DFT results

AlCr4Se8 (space group F-43m), at 600 K by DFT (r2SCAN) → median free path (heat carriers) 44 nm, median speed (heat carriers) 2.1 km/s, median lifetime (heat carriers) 14 ps
W2Mn2LaSr3O12 (space group P1, No. 1) by r2SCAN+U and HSE06 → static dielectric constant 26.1